interstitial O near the interface of amorphous HfO2 on amorphous In2O3, 2.3 Å into the amorphous In2O3 from interface 2, bonded to 1 In + 1 O at charge +2, bonded to 3 In at charge -2
functional: HISS
remark: one site in one model; the glass itself may hold the carrier; the defect moves or rebonds away from this site; not converged with the cell's size; its depth differs with its charge; the same calculation in HSE06 missed its lab check
thermodynamic charge-state transition energy (0/-2) measured from the valence band top of amorphous In2O3: 2.47 eV